Relaxed structures from a DFT study of these cases:
- H2 adsorbed on β-Si3N4(0001) with 6.0 OH and 6.0 NH per nm², carrying the product of O-H* + Mo(PhEt)2 → O-Mo(PhEt)(PhEt·H)*
- the reaction Mo(PhEt)(PhEt·H)* + H2 → MoH(PhEt)(PhEt·H)* + H* (with that H on an atom that held the fragment) on β-Si3N4(0001) with 6.0 OH and 6.0 NH per nm², carrying the product of O-H* + Mo(PhEt)2 → O-Mo(PhEt)(PhEt·H)*
- the reaction Mo(PhEt)(PhEt·H)* + H2 → MoH(PhEt)* + PhEt·H2 on β-Si3N4(0001) with 6.0 OH and 6.0 NH per nm², carrying the product of O-H* + Mo(PhEt)2 → O-Mo(PhEt)(PhEt·H)*
- the reaction Mo(PhEt)(PhEt·H)* + H2 → Mo(PhEt·H)(H2)* + PhEt (with the co-reactant's H-H bond parted) on β-Si3N4(0001) with 6.0 OH and 6.0 NH per nm², carrying the product of O-H* + Mo(PhEt)2 → O-Mo(PhEt)(PhEt·H)*

They can include metastable forms and reference structures, such as a clean host or a free molecule. Learned potentials proposed many of the starting structures, and made any amorphous part.

A slab (C16H58MoN60O9Si45), relaxed in r2SCAN+rVV10 with the first 60 atoms held:
189
Lattice="13.1581 0 0 -6.5791 11.3953 0 0 0 30" pbc="T T F"
H 10.907 0.976 6
H 6.859 1.361 6
H 1.971 1.461 6
H 4.328 4.775 6
H 0.28 5.159 6
H 8.55 5.26 6
H -2.251 8.573 6
H 6.859 8.958 6
H 1.971 9.058 6
H 4.546 1.866 6.36
H -0.657 2.727 6.36
H 9.268 3.005 6.359
H -2.033 5.664 6.36
H 5.922 6.525 6.36
H 2.69 6.803 6.359
H 4.546 9.463 6.36
H -0.657 10.323 6.36
H -3.89 10.602 6.359
N 8.772 0 7.197
Si 10.487 0.212 7.197
Si 7.731 1.378 7.197
Si 1.52 2.207 7.197
N -0.203 2.392 7.197
N 4.609 2.426 7.197
N 8.752 2.779 7.197
N 2.193 3.798 7.197
Si 3.908 4.011 7.197
Si 1.152 5.177 7.197
Si 8.099 6.006 7.197
N -1.97 6.225 7.197
N 6.376 6.19 7.197
N 2.173 6.577 7.197
N -4.386 7.597 7.197
Si -2.672 7.809 7.197
Si 7.731 8.975 7.197
Si 1.52 9.804 7.197
N -0.203 9.989 7.197
N 4.609 10.023 7.197
N -4.406 10.375 7.197
N 4.386 0 8.649
N 10.985 1.02 8.649
N 1.97 1.372 8.649
N 6.782 1.406 8.649
Si 5.059 1.591 8.649
Si -1.152 2.42 8.649
Si 9.251 3.586 8.649
N -2.193 3.798 8.649
N 4.406 4.818 8.649
N 0.203 5.205 8.649
N 8.549 5.171 8.649
Si -1.52 5.39 8.649
Si 5.427 6.218 8.649
Si 2.672 7.384 8.649
N 4.386 7.597 8.649
N -2.173 8.617 8.649
N 1.97 8.969 8.649
N 6.782 9.003 8.649
Si 5.059 9.188 8.649
Si -1.152 10.017 8.649
Si -3.908 11.183 8.649
N 8.771 0 10.123
Si 10.492 0.197 10.094
Si 7.738 1.391 10.098
Si 1.512 2.212 10.109
N -0.217 2.396 10.101
N 4.616 2.413 10.097
N 8.766 2.79 10.098
N 2.194 3.804 10.117
Si 3.913 3.999 10.098
Si 1.161 5.19 10.096
Si 8.084 6.007 10.098
N -1.968 6.207 10.096
N 6.358 6.189 10.1
N 2.185 6.592 10.099
N -4.384 7.594 10.119
Si -2.666 7.797 10.101
Si 7.738 8.982 10.098
Si 1.5 9.806 10.098
N -0.224 9.994 10.103
N 4.613 10.004 10.1
N -4.398 10.387 10.103
N 10.999 0.992 11.543
N 0.217 5.234 11.545
N 6.792 8.971 11.541
N 1.959 1.399 11.566
N 6.797 1.435 11.551
Si 5.071 1.588 11.56
Si -1.155 2.402 11.565
Si 9.249 3.603 11.557
N 4.416 4.792 11.553
N 8.519 5.17 11.55
Si -1.505 5.382 11.554
Si 5.415 6.202 11.563
Si 2.664 7.405 11.56
N -2.167 8.592 11.556
N 1.94 8.975 11.551
Si 5.083 9.174 11.557
Si -1.177 10.009 11.566
Si -3.929 11.209 11.57
N 4.38 0.007 11.65
N -2.19 3.793 11.656
N 4.382 7.593 11.662
N -4.459 10.341 12.931
Si 10.47 0.214 12.999
Si 7.734 1.363 13.012
N -0.171 2.42 12.983
N 4.56 2.44 12.975
N 8.771 2.731 12.966
Si 3.879 4.019 13.015
Si 1.151 5.166 13.007
Si 8.116 6.014 13.017
N -2.033 6.23 12.953
N 6.409 6.213 12.976
N 2.182 6.54 12.969
Si -2.689 7.824 13.028
Si 7.731 8.96 13.012
Si 1.529 9.815 13.015
N -0.173 10.023 12.969
N 4.57 10.034 12.965
N 8.772 -0.001 13.15
Si 1.54 2.195 13.066
N 2.182 3.81 13.145
N 8.77 7.595 13.159
H 4.044 1.818 13.601
H 9.555 2.619 13.609
H -0.477 3.146 13.631
H -2.51 5.607 13.604
H 2.962 6.432 13.617
H 6.111 6.941 13.625
H 4.1 9.411 13.623
H -0.485 10.724 13.641
H -4.302 10.849 13.798
H -0.591 5.803 14.142
H 11.843 1.426 14.193
H 5.993 1.95 14.174
H 8.459 4.213 14.197
H 5.268 5.204 14.213
H 1.876 8.026 14.214
H -1.255 8.951 14.222
H 6.028 9.57 14.234
O 10.931 1.094 14.294
O 2.061 1.382 14.336
O 6.754 1.357 14.316
O 4.357 4.88 14.323
O 0.151 5.188 14.301
O 8.632 5.164 14.316
O 6.755 8.932 14.329
O 2.046 8.978 14.32
O -2.146 8.588 14.355
H 4.335 0.002 14.712
H -3.864 9.769 15.617
H 0.168 0.765 15.7
H -6.03 11.335 15.82
C -2.297 11.362 15.804
H 4.559 2.224 15.901
H -1.517 4.048 15.935
H 4.169 10.667 16.139
C -3.563 10.633 16.197
H -1.366 10.886 16.154
Mo 1.802 1.054 16.349
C 4.088 1.364 16.364
C -1.08 3.295 16.581
H 10.271 2.121 16.686
H 0.77 4.352 16.741
H 5.578 9.947 16.932
C 11.304 2.204 17.002
C 0.219 3.462 17.021
C 4.553 10.288 17.088
H 7.739 9.094 17.375
H 3.947 9.431 17.384
C -4.018 10.673 17.548
C 3.661 1.482 17.685
C 11.863 1.207 17.773
C 0.785 2.525 17.92
H -3.186 8.082 17.852
C -4.774 9.525 18.146
C 0.052 1.345 18.203
H 3.775 2.417 18.221
C 4.494 11.386 18.158
H 10.03 0.278 18.313
C 2.931 0.424 18.289
H 1.614 2.824 18.545
C -3.817 8.449 18.663
H 0.395 0.67 18.976
H -5.422 9.873 18.957
H -4.368 7.602 19.075
H 4.866 10.991 19.107
H 2.553 0.552 19.297
H -3.165 8.846 19.444

A slab (C16H58MoN60O9Si45), relaxed in r2SCAN+rVV10 with the first 60 atoms held:
189
Lattice="13.1581 0 0 -6.5791 11.3953 0 0 0 30" pbc="T T F"
H 10.907 0.976 6
H 6.859 1.361 6
H 1.971 1.461 6
H 4.328 4.775 6
H 0.28 5.159 6
H 8.55 5.26 6
H -2.251 8.573 6
H 6.859 8.958 6
H 1.971 9.058 6
H 4.546 1.866 6.36
H -0.657 2.727 6.36
H 9.268 3.005 6.359
H -2.033 5.664 6.36
H 5.922 6.525 6.36
H 2.69 6.803 6.359
H 4.546 9.463 6.36
H -0.657 10.323 6.36
H -3.89 10.602 6.359
N 8.772 0 7.197
Si 10.487 0.212 7.197
Si 7.731 1.378 7.197
Si 1.52 2.207 7.197
N -0.203 2.392 7.197
N 4.609 2.426 7.197
N 8.752 2.779 7.197
N 2.193 3.798 7.197
Si 3.908 4.011 7.197
Si 1.152 5.177 7.197
Si 8.099 6.006 7.197
N -1.97 6.225 7.197
N 6.376 6.19 7.197
N 2.173 6.577 7.197
N -4.386 7.597 7.197
Si -2.672 7.809 7.197
Si 7.731 8.975 7.197
Si 1.52 9.804 7.197
N -0.203 9.989 7.197
N 4.609 10.023 7.197
N -4.406 10.375 7.197
N 4.386 0 8.649
N 10.985 1.02 8.649
N 1.97 1.372 8.649
N 6.782 1.406 8.649
Si 5.059 1.591 8.649
Si -1.152 2.42 8.649
Si 9.251 3.586 8.649
N -2.193 3.798 8.649
N 4.406 4.818 8.649
N 0.203 5.205 8.649
N 8.549 5.171 8.649
Si -1.52 5.39 8.649
Si 5.427 6.218 8.649
Si 2.672 7.384 8.649
N 4.386 7.597 8.649
N -2.173 8.617 8.649
N 1.97 8.969 8.649
N 6.782 9.003 8.649
Si 5.059 9.188 8.649
Si -1.152 10.017 8.649
Si -3.908 11.183 8.649
N 8.771 0 10.124
Si 10.493 0.197 10.095
Si 7.738 1.391 10.098
Si 1.512 2.212 10.109
N -0.217 2.396 10.101
N 4.616 2.413 10.098
N 8.766 2.79 10.098
N 2.194 3.804 10.116
Si 3.913 3.999 10.098
Si 1.161 5.19 10.096
Si 8.084 6.007 10.098
N -1.968 6.207 10.096
N 6.358 6.189 10.099
N 2.184 6.592 10.099
N -4.384 7.594 10.119
Si -2.666 7.797 10.101
Si 7.739 8.982 10.097
Si 1.5 9.806 10.098
N -0.225 9.994 10.103
N 4.613 10.004 10.099
N -4.398 10.388 10.103
N 11 0.99 11.545
N 0.217 5.235 11.544
N 6.792 8.971 11.539
N 1.959 1.4 11.566
N 6.797 1.435 11.552
Si 5.071 1.588 11.561
Si -1.155 2.402 11.567
Si 9.249 3.603 11.558
N 4.417 4.792 11.552
N 8.519 5.17 11.551
Si -1.505 5.383 11.554
Si 5.415 6.202 11.562
Si 2.664 7.406 11.559
N -2.168 8.593 11.556
N 1.939 8.974 11.551
Si 5.083 9.172 11.555
Si -1.178 10.009 11.566
Si -3.93 11.21 11.57
N 4.379 0.007 11.651
N -2.189 3.793 11.657
N 4.382 7.591 11.659
N -4.461 10.343 12.931
Si 10.471 0.209 13
Si 7.734 1.361 13.013
N -0.171 2.42 12.985
N 4.562 2.441 12.976
N 8.772 2.729 12.967
Si 3.88 4.019 13.015
Si 1.152 5.169 13.006
Si 8.115 6.015 13.017
N -2.033 6.231 12.954
N 6.408 6.213 12.975
N 2.184 6.542 12.969
Si -2.69 7.825 13.029
Si 7.73 8.961 13.012
Si 1.528 9.814 13.016
N -0.174 10.023 12.97
N 4.568 10.028 12.963
Si 1.541 2.198 13.065
N 2.183 3.812 13.142
N 8.768 7.596 13.16
N 2.193 11.393 13.152
H 4.045 1.82 13.603
H 9.556 2.619 13.61
H -0.477 3.144 13.635
H -2.509 5.608 13.605
H 2.964 6.432 13.615
H 6.111 6.942 13.623
H 4.093 9.405 13.616
H -0.486 10.723 13.642
H -4.302 10.85 13.798
H -0.589 5.807 14.14
H 11.845 1.418 14.197
H 5.993 1.948 14.177
H 8.458 4.213 14.198
H 5.268 5.206 14.213
H 1.877 8.024 14.212
H -1.26 8.952 14.229
H 6.019 9.569 14.214
O 10.937 1.077 14.3
O 2.071 1.391 14.335
O 6.754 1.354 14.317
O 4.356 4.884 14.321
O 0.154 5.193 14.301
O 8.631 5.164 14.316
O 6.749 8.935 14.324
O 2.045 8.977 14.321
O -2.152 8.59 14.357
H -2.264 11.376 14.74
H -3.919 9.77 15.63
H 0.155 0.809 15.671
C -2.331 11.342 15.831
H -6.06 11.366 15.811
H 4.558 2.197 15.926
H -1.478 4.211 16.012
C -3.612 10.631 16.211
H -1.412 10.851 16.191
Mo 1.779 1.073 16.344
H 9.534 0.108 16.365
C 4.069 1.346 16.387
H 10.282 2.251 16.568
C -1.065 3.414 16.617
C 11.299 2.299 16.932
H 0.801 4.423 16.871
C 0.226 3.532 17.088
H 7.631 9.144 17.382
H 5.059 10.56 17.359
C 3.05 11.333 17.438
C 11.831 1.241 17.632
C -4.078 10.681 17.558
C 3.626 1.476 17.703
H 2.604 10.362 17.657
H -3.315 8.065 17.825
C 0.755 2.532 17.943
C 4.506 11.356 17.878
H 9.044 0.7 17.956
C 0.004 1.349 18.134
C -4.861 9.547 18.15
H 3.747 2.411 18.238
C 2.876 0.428 18.3
H 1.571 2.782 18.605
C -3.927 8.44 18.646
H 0.306 0.63 18.884
H 4.586 11.105 18.943
H -5.488 9.904 18.973
H 8.663 7.605 19.058
H 2.484 0.563 19.302
H -3.256 8.813 19.423

A slab (C16H56MoN60O9Si45), relaxed in r2SCAN+rVV10 with the first 60 atoms held:
187
Lattice="13.1581 0 0 -6.5791 11.3953 0 0 0 30" pbc="T T F"
H 10.907 0.976 6
H 6.859 1.361 6
H 1.971 1.461 6
H 4.328 4.775 6
H 0.28 5.159 6
H 8.55 5.26 6
H -2.251 8.573 6
H 6.859 8.958 6
H 1.971 9.058 6
H 4.546 1.866 6.36
H -0.657 2.727 6.36
H 9.268 3.005 6.359
H -2.033 5.664 6.36
H 5.922 6.525 6.36
H 2.69 6.803 6.359
H 4.546 9.463 6.36
H -0.657 10.323 6.36
H -3.89 10.602 6.359
N 8.772 0 7.197
Si 10.487 0.212 7.197
Si 7.731 1.378 7.197
Si 1.52 2.207 7.197
N -0.203 2.392 7.197
N 4.609 2.426 7.197
N 8.752 2.779 7.197
N 2.193 3.798 7.197
Si 3.908 4.011 7.197
Si 1.152 5.177 7.197
Si 8.099 6.006 7.197
N -1.97 6.225 7.197
N 6.376 6.19 7.197
N 2.173 6.577 7.197
N -4.386 7.597 7.197
Si -2.672 7.809 7.197
Si 7.731 8.975 7.197
Si 1.52 9.804 7.197
N -0.203 9.989 7.197
N 4.609 10.023 7.197
N -4.406 10.375 7.197
N 4.386 0 8.649
N 10.985 1.02 8.649
N 1.97 1.372 8.649
N 6.782 1.406 8.649
Si 5.059 1.591 8.649
Si -1.152 2.42 8.649
Si 9.251 3.586 8.649
N -2.193 3.798 8.649
N 4.406 4.818 8.649
N 0.203 5.205 8.649
N 8.549 5.171 8.649
Si -1.52 5.39 8.649
Si 5.427 6.218 8.649
Si 2.672 7.384 8.649
N 4.386 7.597 8.649
N -2.173 8.617 8.649
N 1.97 8.969 8.649
N 6.782 9.003 8.649
Si 5.059 9.188 8.649
Si -1.152 10.017 8.649
Si -3.908 11.183 8.649
N 8.77 0 10.123
Si 10.492 0.195 10.092
Si 7.738 1.392 10.096
Si 1.515 2.205 10.127
N -0.213 2.394 10.097
N 4.615 2.414 10.096
N 8.765 2.79 10.097
N 2.195 3.801 10.124
Si 3.913 3.999 10.1
Si 1.162 5.187 10.095
Si 8.082 6.008 10.097
N -1.967 6.211 10.094
N 6.356 6.187 10.1
N 2.185 6.589 10.097
N -4.386 7.595 10.117
Si -2.668 7.799 10.101
Si 7.737 8.985 10.098
Si 1.5 9.806 10.097
N -0.224 9.993 10.102
N 4.612 10.002 10.099
N -4.398 10.391 10.107
N 11.003 0.989 11.538
N 6.797 1.437 11.548
N 0.217 5.232 11.544
N 8.518 5.173 11.549
Si -1.506 5.383 11.549
N 1.939 8.973 11.549
N 6.791 8.97 11.54
N 4.379 0.008 11.643
N 1.947 1.399 11.603
Si 5.071 1.588 11.556
Si -1.157 2.402 11.551
Si 9.249 3.607 11.554
N -2.19 3.794 11.645
N 4.411 4.792 11.557
Si 5.412 6.201 11.563
Si 2.664 7.404 11.556
N -2.172 8.596 11.557
Si 5.083 9.172 11.556
Si -1.179 10.011 11.562
Si -3.933 11.212 11.579
N 4.381 7.592 11.659
N -2.038 6.227 12.947
Si 10.469 0.212 12.994
Si 7.742 1.365 13.004
N -0.19 2.436 12.982
N 4.553 2.439 12.969
N 8.778 2.731 12.96
Si 3.869 4.016 13.02
Si 1.153 5.167 13.005
Si 8.114 6.022 13.014
N 6.407 6.217 12.975
N 2.188 6.536 12.965
Si -2.688 7.823 13.028
Si 7.735 8.973 13.013
Si 1.527 9.814 13.012
N -0.173 10.024 12.964
N 4.566 10.031 12.963
N -4.463 10.361 12.952
Si 1.528 2.177 13.139
N 2.194 11.393 13.149
N 2.172 3.803 13.175
N -4.389 7.604 13.156
H 4.037 1.814 13.591
H 9.557 2.625 13.608
H -0.498 3.22 13.555
H -2.513 5.604 13.601
H 2.969 6.43 13.613
H 6.111 6.951 13.62
H 4.093 9.408 13.617
H -0.487 10.725 13.634
H -4.487 10.986 13.767
H 11.847 1.5 14.023
H 6 1.957 14.147
H -0.607 5.816 14.125
H 8.459 4.224 14.207
H 5.272 5.208 14.195
H 1.872 8.023 14.208
H -1.245 8.942 14.213
H 6.023 9.579 14.216
O 10.968 1.114 14.259
O 6.763 1.369 14.305
O 4.364 4.878 14.323
O 0.142 5.211 14.292
O 8.63 5.176 14.315
O 6.751 8.942 14.323
O 2.041 8.975 14.318
H 4.191 0.07 14.422
O 1.975 1.353 14.43
O -2.131 8.569 14.359
H 0.176 3.356 15.388
C 4.34 0 15.5
H -3.906 9.894 15.541
H 4.72 2.235 15.645
H -1.288 10.86 15.657
H 12.2 1.206 15.952
C 4.331 1.358 16.145
C -3.415 10.679 16.102
C 0.379 2.875 16.329
H 6.081 9.953 16.539
C -0.244 1.637 16.634
H 4.548 10.831 16.554
Mo 2.065 1.314 16.698
H 1.818 4.404 16.869
C 1.361 3.461 17.135
C 5.269 10.302 17.179
H -2.988 8.029 17.424
C 4.185 1.442 17.528
C -3.607 10.689 17.479
H -5.162 9.24 17.571
H 4.763 9.429 17.595
C 0.037 0.969 17.838
H 4.485 2.327 18.074
C 3.518 0.388 18.21
C -4.315 9.568 18.178
C 1.678 2.78 18.343
C 5.806 11.187 18.297
C -3.355 8.393 18.385
C 0.98 1.597 18.7
H 11.546 0.185 18.886
H -3.856 7.569 18.896
H 2.423 3.185 19.016
H -2.492 8.692 18.984
H 6.404 10.595 18.994
H -4.705 9.906 19.142
H 3.39 0.431 19.283
H 1.237 1.094 19.625

A slab (C8H48MoN60O9Si45), relaxed in r2SCAN+rVV10 with the first 60 atoms held:
171
Lattice="13.1581 0 0 -6.5791 11.3953 0 0 0 30" pbc="T T F"
H 10.907 0.976 6
H 6.859 1.361 6
H 1.971 1.461 6
H 4.328 4.775 6
H 0.28 5.159 6
H 8.55 5.26 6
H -2.251 8.573 6
H 6.859 8.958 6
H 1.971 9.058 6
H 4.546 1.866 6.36
H -0.657 2.727 6.36
H 9.268 3.005 6.359
H -2.033 5.664 6.36
H 5.922 6.525 6.36
H 2.69 6.803 6.359
H 4.546 9.463 6.36
H -0.657 10.323 6.36
H -3.89 10.602 6.359
N 8.772 0 7.197
Si 10.487 0.212 7.197
Si 7.731 1.378 7.197
Si 1.52 2.207 7.197
N -0.203 2.392 7.197
N 4.609 2.426 7.197
N 8.752 2.779 7.197
N 2.193 3.798 7.197
Si 3.908 4.011 7.197
Si 1.152 5.177 7.197
Si 8.099 6.006 7.197
N -1.97 6.225 7.197
N 6.376 6.19 7.197
N 2.173 6.577 7.197
N -4.386 7.597 7.197
Si -2.672 7.809 7.197
Si 7.731 8.975 7.197
Si 1.52 9.804 7.197
N -0.203 9.989 7.197
N 4.609 10.023 7.197
N -4.406 10.375 7.197
N 4.386 0 8.649
N 10.985 1.02 8.649
N 1.97 1.372 8.649
N 6.782 1.406 8.649
Si 5.059 1.591 8.649
Si -1.152 2.42 8.649
Si 9.251 3.586 8.649
N -2.193 3.798 8.649
N 4.406 4.818 8.649
N 0.203 5.205 8.649
N 8.549 5.171 8.649
Si -1.52 5.39 8.649
Si 5.427 6.218 8.649
Si 2.672 7.384 8.649
N 4.386 7.597 8.649
N -2.173 8.617 8.649
N 1.97 8.969 8.649
N 6.782 9.003 8.649
Si 5.059 9.188 8.649
Si -1.152 10.017 8.649
Si -3.908 11.183 8.649
Si 10.489 0.2 10.1
Si 7.739 1.39 10.096
Si 1.509 2.212 10.098
N -0.219 2.39 10.1
N 4.613 2.41 10.099
N 8.766 2.789 10.098
N 2.193 3.803 10.118
Si 3.912 3.999 10.097
Si 1.16 5.192 10.099
Si 8.085 6.007 10.098
N -1.966 6.205 10.101
N 6.359 6.196 10.098
N 2.189 6.59 10.1
N -4.383 7.595 10.12
Si -2.663 7.794 10.1
Si 7.741 8.984 10.095
Si 1.502 9.806 10.098
N -0.224 9.994 10.102
N 4.615 10.008 10.102
N -4.398 10.39 10.099
N 2.19 11.394 10.117
N 6.796 1.431 11.548
N 4.42 4.796 11.547
N 8.52 5.167 11.548
N 1.941 8.973 11.549
N 6.797 8.997 11.54
N 10.98 1.001 11.553
N 1.972 1.391 11.551
Si 5.075 1.584 11.558
Si -1.162 2.4 11.566
Si 9.249 3.6 11.56
N 0.219 5.235 11.55
Si -1.501 5.384 11.566
Si 5.416 6.209 11.561
Si 2.666 7.405 11.564
N -2.16 8.587 11.553
Si 5.083 9.188 11.566
Si -1.169 10 11.567
Si -3.921 11.198 11.566
N 4.383 -0.001 11.667
N -2.191 3.796 11.662
N 4.386 7.601 11.668
N -0.149 2.407 12.942
N -4.429 10.311 12.932
Si 10.472 0.227 13.024
Si 7.731 1.358 13.011
Si 1.538 2.229 13.003
N 4.569 2.447 12.967
N 8.76 2.732 12.969
Si 3.893 4.028 13.011
Si 1.146 5.162 13.019
Si 8.114 6.003 13.016
N -2.013 6.242 12.971
N 6.409 6.209 12.972
N 2.178 6.537 12.971
Si -2.693 7.822 13.022
Si 7.733 8.939 13.002
Si 1.537 9.815 13.014
N -0.169 10.013 12.973
N 4.583 10.055 12.973
N 8.768 0 13.132
N 2.199 3.812 13.133
N 8.771 7.58 13.146
H 4.118 1.82 13.63
H 9.531 2.643 13.631
H -2.475 5.619 13.633
H 2.952 6.439 13.628
H 6.114 6.938 13.622
H -0.474 10.729 13.632
H -0.538 2.935 13.718
H 4.151 9.43 13.652
H -3.815 10.431 13.729
H 6.023 1.977 14.212
H 8.449 4.215 14.226
H 5.274 5.212 14.215
H -0.556 5.767 14.244
H 1.879 8.032 14.226
H -1.312 8.99 14.24
O 6.745 1.334 14.316
O 2.051 1.415 14.338
O 4.364 4.883 14.321
O 0.182 5.143 14.334
O 8.627 5.166 14.322
O -2.225 8.671 14.337
O 6.748 8.854 14.309
O 2.059 8.983 14.321
H 6.122 9.594 14.322
O 10.857 1.093 14.354
H 11.774 1.064 14.673
H -6.535 11.381 15.264
Mo 1.256 0.915 15.97
H 0.064 2.095 15.968
H 5.103 9.948 16.455
H 7.455 9.443 16.604
H 11.015 0.046 17.095
C -5.511 10.368 17.137
H -3.404 10.046 17.337
C 5.113 10.614 17.323
C 6.509 11.129 17.53
H 3.535 1.101 17.637
C 2.542 0.663 17.719
C -4.205 10.565 17.867
C 0.15 1.026 18.036
C 1.475 1.537 18.089
H -0.689 1.669 18.266
H 1.638 2.579 18.327
H 3.62 9.461 18.39
C 4.627 9.847 18.552
H 5.285 9.003 18.769
H -4.201 10.199 18.905
H 4.607 10.491 19.433

A slab (C16H58MoN60O9Si45), relaxed in r2SCAN+rVV10 with the first 60 atoms held:
189
Lattice="13.1581 0 0 -6.5791 11.3953 0 0 0 30" pbc="T T F"
H 10.907 0.976 6
H 6.859 1.361 6
H 1.971 1.461 6
H 4.328 4.775 6
H 0.28 5.159 6
H 8.55 5.26 6
H -2.251 8.573 6
H 6.859 8.958 6
H 1.971 9.058 6
H 4.546 1.866 6.36
H -0.657 2.727 6.36
H 9.268 3.005 6.359
H -2.033 5.664 6.36
H 5.922 6.525 6.36
H 2.69 6.803 6.359
H 4.546 9.463 6.36
H -0.657 10.323 6.36
H -3.89 10.602 6.359
N 8.772 0 7.197
Si 10.487 0.212 7.197
Si 7.731 1.378 7.197
Si 1.52 2.207 7.197
N -0.203 2.392 7.197
N 4.609 2.426 7.197
N 8.752 2.779 7.197
N 2.193 3.798 7.197
Si 3.908 4.011 7.197
Si 1.152 5.177 7.197
Si 8.099 6.006 7.197
N -1.97 6.225 7.197
N 6.376 6.19 7.197
N 2.173 6.577 7.197
N -4.386 7.597 7.197
Si -2.672 7.809 7.197
Si 7.731 8.975 7.197
Si 1.52 9.804 7.197
N -0.203 9.989 7.197
N 4.609 10.023 7.197
N -4.406 10.375 7.197
N 4.386 0 8.649
N 10.985 1.02 8.649
N 1.97 1.372 8.649
N 6.782 1.406 8.649
Si 5.059 1.591 8.649
Si -1.152 2.42 8.649
Si 9.251 3.586 8.649
N -2.193 3.798 8.649
N 4.406 4.818 8.649
N 0.203 5.205 8.649
N 8.549 5.171 8.649
Si -1.52 5.39 8.649
Si 5.427 6.218 8.649
Si 2.672 7.384 8.649
N 4.386 7.597 8.649
N -2.173 8.617 8.649
N 1.97 8.969 8.649
N 6.782 9.003 8.649
Si 5.059 9.188 8.649
Si -1.152 10.017 8.649
Si -3.908 11.183 8.649
N 8.77 0 10.119
Si 10.49 0.201 10.099
Si 7.737 1.39 10.098
Si 1.51 2.209 10.105
N -0.218 2.391 10.104
N 4.612 2.408 10.1
N 8.768 2.787 10.099
N 2.192 3.8 10.117
Si 3.912 3.996 10.091
Si 1.159 5.189 10.098
Si 8.087 6.007 10.097
N -1.966 6.205 10.102
N 6.361 6.196 10.095
N 2.184 6.59 10.099
N -4.383 7.596 10.118
Si -2.663 7.795 10.101
Si 7.741 8.985 10.09
Si 1.501 9.807 10.097
N -0.225 9.996 10.103
N 4.61 10.008 10.099
N -4.398 10.391 10.101
N 6.794 1.425 11.549
N 4.414 4.801 11.531
N 0.217 5.226 11.548
N 8.528 5.167 11.544
N 1.94 8.973 11.548
N 6.789 8.996 11.525
N 10.994 0.997 11.553
N 1.965 1.389 11.564
Si 5.072 1.59 11.568
Si -1.153 2.399 11.575
Si 9.25 3.598 11.562
Si -1.503 5.385 11.568
Si 5.415 6.208 11.554
Si 2.66 7.403 11.562
N -2.163 8.591 11.553
Si 5.075 9.184 11.559
Si -1.172 10.005 11.569
Si -3.926 11.197 11.573
N 4.378 0.003 11.675
N -2.187 3.792 11.673
N 4.381 7.599 11.665
N -4.457 10.315 12.937
Si 10.467 0.228 13.018
Si 7.727 1.356 13.012
Si 1.554 2.211 13.036
N -0.149 2.398 12.977
N 4.578 2.469 12.968
N 8.752 2.732 12.969
Si 3.888 4.04 12.996
Si 1.146 5.161 13.014
Si 8.118 6 13.012
N -2.01 6.247 12.972
N 6.414 6.208 12.961
N 2.168 6.54 12.97
Si -2.693 7.826 13.023
Si 7.721 8.929 12.985
Si 1.531 9.814 13.013
N -0.172 10.013 12.974
N 4.574 10.047 12.975
N 2.195 3.81 13.136
N 8.771 7.58 13.141
N 2.189 11.393 13.131
H 9.52 2.636 13.633
H -2.469 5.626 13.638
H 2.948 6.433 13.62
H 6.131 6.95 13.604
H 4.086 9.425 13.621
H -0.479 10.723 13.639
H 4.159 1.858 13.668
H -0.481 3.061 13.678
H -3.875 10.477 13.751
H 5.259 5.282 14.143
H 8.448 4.221 14.239
H 1.883 8.033 14.23
H 5.978 9.462 14.193
O 10.853 1.101 14.344
O 6.765 1.302 14.332
H 6.063 1.971 14.334
O 4.342 4.97 14.259
O 0.181 5.121 14.33
O 8.631 5.172 14.322
H -0.548 5.758 14.267
O -2.234 8.67 14.343
O 6.7 8.815 14.257
H -1.321 8.989 14.262
O 2.062 8.984 14.316
O 2.113 1.401 14.353
H 11.775 1.372 14.452
H 5.799 11.012 15.628
H -5.032 9.994 15.68
H -0.068 2.116 16.039
H 2.504 4.094 15.951
Mo 1.358 1.221 16.101
H 8.563 7.71 16.123
H 3.884 0.262 16.458
H 5.011 4.159 16.49
C 6.443 11.108 16.501
C -5.414 10.464 16.582
H 5.874 1.931 16.79
C 4.335 3.355 16.755
C 4.814 2.126 16.923
C 2.897 3.739 16.914
H -3.335 6.912 17.06
C -4.2 7.573 17.131
H -0.529 3.928 17.176
H -3.002 9.354 17.16
C 3.954 0.969 17.313
C 2.013 2.67 17.549
H 2.85 4.631 17.554
H 0.64 5.161 17.635
H 11.426 0.508 17.748
H 8.19 7.077 17.728
C 2.581 1.371 17.801
C -3.808 8.916 17.759
C -4.966 9.866 17.816
C 5.795 11.378 17.759
C 0.077 4.301 18.003
H 4.45 0.37 18.084
C 0.996 3.209 18.538
H 2.215 0.801 18.654
H -0.592 4.657 18.789
H -3.416 8.754 18.767
H 0.397 2.379 18.924
C 6.332 10.94 18.934
C -5.644 10.14 18.968
H 1.56 3.602 19.398
H -5.312 9.715 19.91
H 5.816 11.156 19.864
